First-principles data

With PET-OMAD-S (machine-learned potential), we obtain for Ti6AlSn [P4/mmm] a V/N of 16.7 Å³/atom.
Calculations on ZrFe2Si2 [I4/mmm] with DFT (PBEsol) yield a density ρ of 6.419 g/cm^3, an average distance from each atom to its closest neighbor of 2.357 Å, a lattice constant a of 3.803 Å, a cell parameter along the c axis of 9.269 Å and an average of the 18 shortest interatomic distances from the Zr site of 3.022 Å.
With SevenNet-l3i5 (machine-learned potential), we obtain for Na2YAsO4 [P2/m] a V/N of 13.4 Å³/atom.
Calculations on Hf2Pb [Cmcm] (in the Ti2Pb lattice) with DFT (r2SCAN) (remark: without LO-TO splitting) yield a maximum zone-center phonon frequency (no LO-TO splitting) of 205 cm⁻¹.
Calculations on CaMg2In2N4 [Cm] with DFT (r2SCAN) (remark: without LO-TO splitting) yield a maximum zone-center phonon frequency (no LO-TO splitting) of 673 cm⁻¹.
Calculations on Ga4CN2O [I-42m] with DFT (r2SCAN) yield a density ρ of 5.886 g/cm^3, an average distance from each atom to its closest neighbor of 1.954 Å, a lattice constant a of 4.528 Å, a cell parameter along the c axis of 9.215 Å and an average of the 4 shortest interatomic distances from the Ga site of 1.973 Å.
With PET-OMAD-S+D3(BJ) (machine-learned potential), we obtain for CaGaH5 [F-43m] a frequency of the lowest Γ-point optical mode (negative values denote imaginary frequencies) of -425.7 cm⁻¹.
With DFT (PBEsol), we obtain for KAg2CuO2 [I4/mmm] a ΔEf of -0.36 eV/atom.